crystal  space group  method  heat of formation [eV atom⁻¹]
Ba3Sn2  R-3  HSE  -0.68
Ag2HgSiSe4  I-4  r²SCAN  -0.32
CuGe53  F-43m, No. 216  r²SCAN  0.03
Ti3Si  P63/mmc  r²SCAN  -0.47